Simulation summary

Calculations on the CdAg2GeSe3Te(010) surface in Cm (8.4 Å thick film) with HSE06 yield an electron affinity (EA) of 4.32 eV.
With r2SCAN, we obtain for the Cu2LiKCl4(100) surface in I222 (12.7 Å thick film) an electron affinity (EA) of 3.00 eV.
With optB86b-vdW, we obtain for a nanosheet of HBiSe2O6 (remark: doubtful) an electron affinity (EA) of 2.41 eV.
Calculations on the NbRuO4(110) surface in I41md (7.2 Å thick film) with HISS (remark: doubtful) yield an electron affinity (EA) of 5.79 eV.
With rVV10, we obtain for a nanosheet of CoC4N2H8O4 in C2/m (2L) an electron affinity (EA) of 4.42 eV.
Calculations on the CuLa3O6(110) surface in P2/m (9.5 Å thick film) with r2SCAN yield an electron affinity (EA) of 4.28 eV.
Calculations on the (101) surface of alpha-cristobalite GeO2 in P41212 (4.1 Å film) with optB86b-vdW yield an electron affinity (EA) of 4.76 eV.
With WC, we obtain for the PbN3Br(010) surface in Pnma (8.4 Å thick film) an electron affinity (EA) of 3.28 eV.
Calculations on the CeSr2O4(100) surface in Pbam (12.1 Å thick film) with PBEsol yield an electron affinity (EA) of 2.95 eV.
With LDA, we obtain for the SnPb4Te5(100) surface in Immm (9.1 Å thick film) an electron affinity (EA) of 3.98 eV.
With PBEsol, we obtain for the Sn3Sr2O8(110) surface in C2/m (5.6 Å thick film) an electron affinity (EA) of 3.39 eV.
Calculations on the ZnCaGe(11-20) surface in P63/mmc (4.2 Å thick film) with r2SCAN yield an electron affinity (EA) of 3.17 eV.
With r²SCAN+D4, we obtain for a sheet of BSe in P-3m1 (3 layers) an electron affinity (EA) of 2.81 eV.
Calculations on a sheet of Co3NiO8 in R-3m (2 layers) with HSE06 (remark: doubtful) yield an electron affinity (EA) of 7.01 eV.
Calculations on the In2Ba3As4(110) surface in C2/m (12.5 Å thick film) with r2SCAN yield an electron affinity (EA) of 2.82 eV.
Calculations on the GaInAsSb(110) surface in P2221 (17.3 Å thick film) with r²SCAN+rVV10+SOC yield an electron affinity (EA) of 4.20 eV.
With r2SCAN, we obtain for the Sn2CaRb2Se4(100) surface in C2/m (7.7 Å thick film) an electron affinity (EA) of 2.94 eV.
With r²SCAN+SOC, we obtain for the BiLuO4(001) surface in P2/c (10.8 Å thick film) an electron affinity (EA) of 6.31 eV.
With HISS, we obtain for the (100) surface of GaAl2As3 in Pmn21 (8.0 Å film) an electron affinity (EA) of 3.97 eV.
Calculations on the Cd5SeTe4(100) surface in I-4m2 (9.1 Å thick film) with PBEsol+D3 yield an electron affinity (EA) of 3.94 eV.
Calculations on the Zn4CdS5(100) surface in Imm2 (7.7 Å thick film) with r²SCAN+D3(BJ) yield an electron affinity (EA) of 3.54 eV.
Calculations on the (010) surface of LaMoO4 in C2/c (5.7 Å film) with PBEsol yield an electron affinity (EA) of 3.29 eV.
Calculations on a (110) film of BAs (about 12 Å thick) with PBEsol yield an electron affinity (EA) of 5.05 eV.
Calculations on a nanosheet of Au2BrI in P42cm (4L) with LDA (remark: doubtful) yield an electron affinity (EA) of 3.34 eV.
Calculations on the TiCsO6I(11-20) surface in P312 (7.8 Å thick film) with PBEsol yield an electron affinity (EA) of 5.58 eV.
Calculations on the CuScSrTe3(010) surface in P21/m (6.3 Å thick film) with LDA yield an electron affinity (EA) of 4.10 eV.
Calculations on a nanosheet of AsSeCl in P21/m (1-layer) with MGGAC yield an electron affinity (EA) of 4.91 eV.
With PBEsol, we obtain for the CaCs2I4(100) surface in I4/mmm (9.1 Å thick film) an electron affinity (EA) of 1.76 eV.
Calculations on the pyrite-type RuSe2(001) surface (12.0 Å thick film) with r2SCAN yield an electron affinity (EA) of 4.39 eV.
Calculations on the (010) surface of YNbO4 in P2/c (10.8 Å film) with EV93 yield an electron affinity (EA) of 3.21 eV.
With TM, we obtain for the (11-20) surface of Al2BP2As in P3m1 (3.7 Å film) an electron affinity (EA) of 3.90 eV.
With r2SCAN, we obtain for the Al2Ca3Ge4(110) surface in C2/m (3.8 Å thick film) an electron affinity (EA) of 3.09 eV.